Within r²SCAN with semicore states, a Zn atom (bonded to 5 O at 1.97 to 2.34 Å) in InGaZnO₄ quenched into the amorphous state at 3 K ps⁻¹ (defect-free, quenched sample 7) (remark: such values missed their lab check; a learned potential made the glass) is found to have a ⁶⁷Zn quadrupolar coupling constant C_Q of 8.1 MHz.
Within HSE06 on r²SCAN geometries, a Zn atom (bonded to 4 O; 3.62 Å from the defect) at an O vacancy holding two H (charge +2; as one H on metal and a hydroxyl; the missing O was bonded to 3 In; nearest metals In at 2.1 Å, In at 2.2 Å, In at 2.9 Å, Zn at 3.5 Å and In at 3.6 Å) in amorphous oxide of In and Zn in the atomic ratio 1:5 (remark: such values missed their lab check; a learned potential made the glass) is found to have a ⁶⁷Zn quadrupolar coupling constant C_Q of 23.7 MHz.
A Zn atom (bonded to 4 O; 2.89 Å from the defect) at an O vacancy (charge +2; the missing O was bonded to 2 In and 1 Zn; nearest metals In at 2.6 Å, In at 2.6 Å, Zn at 2.9 Å, Ga at 3.1 Å and In at 3.5 Å) in amorphous In-Ga-Zn oxide (In:Ga:Zn = 3:1:1) was studied in LAK on r²SCAN geometries (remark: such values missed their lab check; a learned potential made the glass; includes a lasting rearrangement of the glass), where its ⁶⁷Zn quadrupolar coupling constant C_Q equals -19.8 MHz.
Within HSE06 on r²SCAN geometries, a Zn atom (neighbours O at 2.05, 2.06, 2.09 and 2.12 Å; H at 1.64 Å; nearest metal Ga at 2.81 Å; 1.64 Å from the defect) at interstitial H (charge -1; as H on metal; nearest metals Zn at 1.6 Å, Zn at 1.8 Å, Ga at 2.8 Å, Ga at 2.9 Å and Ga at 3.1 Å) in amorphous oxide of Ga and Zn in the atomic ratio 1:2 (remark: such values missed their lab check; a learned potential made the glass; usually not the lowest form at this charge; the sign means little, as η is near 1) is found to have a ⁶⁷Zn quadrupolar coupling constant C_Q of -23.2 MHz and an EFG asymmetry parameter η of 0.86.
A Zn atom (bonded to 4 O at 1.95 to 2.06 Å) (the lower in coupling of 2 such) in amorphous Ga-Zn oxide (Ga:Zn = 1:5) (defect-free, quenched sample 2) was studied in HSE06 on r²SCAN geometries (remark: such values missed their lab check; a learned potential made the glass), where its ⁶⁷Zn quadrupolar coupling constant C_Q equals -21.0 MHz.
Within r²SCAN with semicore states, a Zn atom (bonded to 4 O at 1.95 to 2.02 Å) (the higher in coupling of 2 such) in amorphous In-Zn oxide (In:Zn = 1:3) (defect-free, quenched sample 2) (remark: such values missed their lab check; a learned potential made the glass) is found to have a ⁶⁷Zn quadrupolar coupling constant C_Q of -11.9 MHz.
Within LAK on r²SCAN geometries, a Zn atom (neighbours O at 2.05, 2.11, 2.13, 2.13 and 2.15 Å; nearest metal In at 2.92 Å; 2.95 Å from the defect) at interstitial H (charge +1; as a hydroxyl; nearest metals Zn at 2.7 Å, In at 2.7 Å, In at 2.9 Å, Zn at 3.0 Å and In at 3.2 Å) in amorphous oxide of In and Zn in the atomic ratio 2:1 (remark: such values missed their lab check; a learned potential made the glass) is found to have a ⁶⁷Zn quadrupolar coupling constant C_Q of 16.4 MHz and an EFG asymmetry parameter η of 0.32.
A Zn atom (bonded to 4 O at 1.91 to 2.09 Å) in a-In–Ga–Zn–O with cation ratio In:Ga:Zn = 3:1:2 (defect-free, quenched sample 4) was studied in r2SCAN (remark: such values missed their lab check; a learned potential made the glass; the sign means little, as η is near 1), where its ⁶⁷Zn quadrupolar coupling constant C_Q equals 23.0 MHz and its EFG asymmetry parameter η equals 0.99.
A Zn atom (bonded to 5 O; 3.89 Å from the defect) at an O vacancy holding one H (charge -1; as H on metal; the missing O was bonded to 4 In; nearest metals In at 1.7 Å, In at 2.2 Å, In at 2.3 Å, In at 2.6 Å and In at 3.7 Å) in a-In–Ga–Zn–O with cation ratio In:Ga:Zn = 5:1:6 was studied in LAK on r²SCAN geometries (remark: such values missed their lab check; a learned potential made the glass; it may ionize in a larger cell; metals trap two of the electrons, and in HSE06 such forms are almost never as stable as charge +1), where its ⁶⁷Zn quadrupolar coupling constant C_Q equals -8.4 MHz.
A Zn atom (bonded to 4 O at 1.88 to 2.19 Å) in amorphous In-Ga-Zn oxide (In:Ga:Zn = 1:1:4) (defect-free, quenched sample 4) was studied in r²SCAN with semicore states (remark: such values missed their lab check; a learned potential made the glass), where its ⁶⁷Zn quadrupolar coupling constant C_Q equals -33.1 MHz.
A Zn atom (bonded to 4 O; 3.54 Å from the defect) at interstitial H (charge -1; as H on metal; nearest metals Zn at 1.7 Å, In at 1.8 Å, In at 2.7 Å, Zn at 3.3 Å and In at 3.4 Å) in amorphous In-Ga-Zn oxide (In:Ga:Zn = 1:3:6) was studied in r2SCAN (remark: such values missed their lab check; a learned potential made the glass; usually not the lowest form at this charge), where its ⁶⁷Zn quadrupolar coupling constant C_Q equals -12.1 MHz and its EFG asymmetry parameter η equals 0.72.
Within r2SCAN, a Zn atom (bonded to 4 O; to 5 O without the defect; 2.49 Å from the defect) at an O vacancy holding two H (charge 0; as two H on metals; the missing O was bonded to 3 Ga; nearest metals Ga at 1.6 Å, Ga at 2.2 Å, Ga at 3.1 Å, Zn at 3.2 Å and Ga at 3.3 Å) in amorphous oxide of Ga and Zn in the atomic ratio 2:1 (remark: such values missed their lab check; a learned potential made the glass) is found to have a ⁶⁷Zn quadrupolar coupling constant C_Q of -21.2 MHz and an EFG asymmetry parameter η of 0.32.
A Zn atom (bonded to 4 O at 1.92 to 2.03 Å) in a-In–Ga–Zn–O with cation ratio In:Ga:Zn = 1:1:2 (defect-free, quenched sample 4) was studied in r2SCAN (remark: such values missed their lab check; a learned potential made the glass), where its ⁶⁷Zn quadrupolar coupling constant C_Q equals 17.8 MHz and its EFG asymmetry parameter η equals 0.19.
A Zn atom (bonded to 5 O; to 4 O without the defect; 3.00 Å from the defect) at interstitial H (charge -1; as a hydroxyl; nearest metals Zn at 2.3 Å, Zn at 2.4 Å, Zn at 2.5 Å, In at 2.5 Å and Zn at 2.7 Å) in a-In–Ga–Zn–O with cation ratio In:Ga:Zn = 2:1:3 was studied in LAK on r²SCAN geometries (remark: such values missed their lab check; a learned potential made the glass; it may ionize in a larger cell; metals trap two of the electrons, and in HSE06 such forms are almost never as stable as charge +1; includes a lasting rearrangement of the glass; the sign means little, as η is near 1), where its ⁶⁷Zn quadrupolar coupling constant C_Q equals 14.6 MHz.
A Zn atom (bonded to 4 O; 3.28 Å from the defect) at an O vacancy holding one H (charge +1; as H on metal; the missing O was bonded to 2 Ga and 1 Zn; nearest metals Ga at 1.7 Å, Zn at 1.9 Å, Ga at 2.1 Å, Ga at 2.9 Å and In at 3.5 Å) in a-In–Ga–Zn–O with cation ratio In:Ga:Zn = 1:3:2 was studied in r2SCAN (remark: such values missed their lab check; a learned potential made the glass), where its ⁶⁷Zn quadrupolar coupling constant C_Q equals 22.9 MHz and its EFG asymmetry parameter η equals 0.56.
Within r2SCAN, a Zn atom (bonded to 3 O at 1.94 to 1.95 Å) in amorphous In-Zn oxide (In:Zn = 1:2) (defect-free, quenched sample 2) (remark: such values missed their lab check; a learned potential made the glass) is found to have a ⁶⁷Zn quadrupolar coupling constant C_Q of 48.0 MHz and an EFG asymmetry parameter η of 0.23.